First-principles data

At the PET-OMAD-S (machine-learned potential) level, TiZrC2 (P4/mmm, No. 123) shows a polycrystalline shear modulus in the Voigt-Reuss-Hill approximation of 145.0 GPa, an E_VRH of 357.6 GPa, a C11 of 415.7 GPa, a C12 of 167.3 GPa, a C13 of 87.57 GPa and a C33 of 493.5 GPa. At the MACE-MPA-0 (machine-learned potential) level, Sr2ZrSnO6 (Fm-3m) shows a polycrystalline shear modulus in the Voigt-Reuss-Hill approximation of 85.67 GPa, an E_VRH of 215.4 GPa, a C11 of 292.1 GPa, a C12 of 76.02 GPa, a C44 of 73.32 GPa and a Voigt-Reuss-Hill Poisson ratio ν_VRH of 0.257.